First-principles data

r2SCAN+rVV10 with independent particles and HSE06's gap, at 589 nm gives orthorhombic Au₂IBr (Cmme, orthorhombic) (gap: HSE06, wavelength: 589, thickness: 500) a refractive index at 589 nm, if that lies below the direct gap of 2.73 and a birefringence at 589 nm, if that lies below the direct gap of 0.066. r2SCAN+U gives cubic Mn₂GeO₄ (Fd-3m, cubic) a largest atomic moment of 4.22 μB, a magnetisation of 0.00 T and a lead of parallel spins over the best other order of -56 meV per magnetic atom. r2SCAN+rVV10 gives tetragonal ZrVTe (P4/nmm, tetragonal) a largest atomic moment of 2.13 μB, a magnetisation of 0.00 T, a size of the spin polarisation at Fermi level of 0.0 % and a lead of parallel spins over the best other order of -234 meV per magnetic atom. r2SCAN+rVV10 predicts that tetragonal Rb₃KNa₂P₂ (P-4m2, tetragonal) has a magnetic moment of 0.00 μB per atom. r2SCAN+U predicts that rhombohedral Mn₃TiO₆ (R3, rhombohedral) has a calculated least direct gap of 1.27 eV. DFT-PBE predicts that monoclinic TlSbSe₂ (P2₁/m, monoclinic) has a calculated least direct gap of 0.69 eV. In the lab, TlSbSe2 (monoclinic, P21) shows a band gap of 0.82 eV (single crystal). r2SCAN+U predicts that monoclinic FeP₂O₇ (C2, monoclinic) has a largest atomic moment of 4.01 μB and a magnetisation of 0.00 T. a fit to the RPA's screening (on r2SCAN's bands) predicts that LiAlH4 (I-4) has an inverse range of the screening of 1.06 Å⁻¹. DFT-r2SCAN gives monoclinic LuCo₂InO₆ (P2₁/m, monoclinic) (nonmagnetic calculation) a calculated band gap of 0.96 eV. r2SCAN+D4 gives orthorhombic UO₂(OH)₂·H₂O (Pnc2, orthorhombic) a formation energy of -1.92 eV per atom. When UO3(H2O)2 (phase not stated) is measured, the formation enthalpy is -446.2 kcal/mol (298 K). DFT-r2SCAN predicts that rhombohedral Cs₄Sn₃Br₁₂ (R-3m, rhombohedral) (temperature: 300, doping: 20) has a complexity factor with 10²⁰ electrons per cm³ at 300 K of 2.1, a ratio of the best axis's peak power factor with electrons at 300 K to the worst axis's at that doping of 53.8, a complexity factor with 10²⁰ holes per cm³ at 300 K of 5.9 and a ratio of the best axis's peak power factor with holes at 300 K to the worst axis's at that doping of 1.1. DFT-r2SCAN gives orthorhombic YScPt (Pnma, orthorhombic) a calculated band gap of 0.00 eV.